Computed values

reaction Al(N(CH3)2)(acac)* → Al(N(CH3)2)* + acac* on Al/Cu-terminated η2-CuAl(001) (axes b < c < a), acac: acetylacetonate by rev-vdW-DF2 → d_TS(Al-O), breaking bond 2.50 Å, absolute value of the transition-state imaginary frequency, frozen slab 55 cm^-1, net QTAIM charge on the adsorbate in the transition state -1.52 e, ZPE difference between transition state and initial state -0.11 eV